## α-cristobalite SiO2(101) with 4.9 single silanols per nm², N atom (in C6H20HfN3O3Sn; bonded to 2 C, Sn and Hf) of the adsorbed product of the step Hf-O-H* + Sn(NMe2)4 → Hf-O-Sn(NMe2)3* + HNMe2 (earlier: HfCl4 binds at O-H and loses Cl as HCl, then H2O replaces the grafted group's Cl with OH, releasing HCl (three times)), coverage 0.61 per nm²
PBEsol ΔSCF on r2SCAN+rVV10 geometries results
remark: its lab check passed, but had no case like this; the product may have lower forms
N 1s XPS binding energy referred to the vacuum level of the surface before adsorption and calibrated to a single measured peak: 404.73 eV

## β-Si₃N₄(0001) surface with 6.0 NH₂ and 6.0 NH groups per nm², surface N atom (bonded to 2 Si, and to Al of the adsorbate; 1.4 Å below the adsorbate-free surface's top heavy atom) beside the adsorbed product of the step N-AlMe2* + NH3 → N-AlMe(NH2)* + CH4 (earlier: AlMe3 monomer binds at N-H and loses Me as CH4), θ = 0.67 nm⁻²
HSE06 ΔSCF on r2SCAN+rVV10 geometries results
remark: its lab check passed, but had no case like this; the product may have lower forms
N 1s XPS binding energy referred to the vacuum level of the surface before adsorption and calibrated to a single measured peak: 399.96 eV
binding energy offset of the nitrogen 1s photoemission peak from the substrate's own peak: -0.48 eV

## bare RuAl(110), N atom (in C11H22HfN3; bonded to 2 C and Hf, and to Ru of the surface) of reacted HfCp(NMe2)3 (split into C11H22HfN3 (on Al and Ru) and H (on Ru)), coverage 1.00 per nm²
r2SCAN ΔSCF on r2SCAN+rVV10 geometries results
remark: its lab check passed, but had no case like this; other products may be lower
N 1s core-electron binding energy (CEBE) from EF on a scale anchored to one measured line: 398.23 eV

## amorphous HfO₂ bearing 6.7 OH groups per square nanometer, N atom (in C8H25HfN4; bonded to 2 C and Hf; one of 2 alike) of reacted Hf(NMe2)4 (turned into C8H25HfN4 (with H from the slab, on Hf and O)), θ = 0.84 nm⁻²
r2SCAN ΔSCF on r2SCAN+rVV10 geometries results
remark: its lab check passed, but had no case like this; one small patch, and a learned potential made the glass; other products may be lower
N 1s XPS binding energy referred to the vacuum level of the surface before adsorption and calibrated to a single measured peak: 402.34 eV

## (2×1)-reconstructed Si(100) surface with one Si–NH₂ and one Si–H per dimer, all Si–NH₂ on the same side of the row, surface N atom (bonded to 3 H and Si; donating an H bond to Br, donating an H bond to N; level with the adsorbate-free surface's top heavy atom) beside reacted HBr (split into Br (with no bond to the surface) and H (on N)), θ = 0.85 nm⁻²
r2SCAN ΔSCF on r2SCAN+rVV10 geometries results
remark: its lab check passed, but had no case like this; other products may be lower
N 1s XPS binding energy referred to the vacuum level of the surface before adsorption and calibrated to a single measured peak: 404.67 eV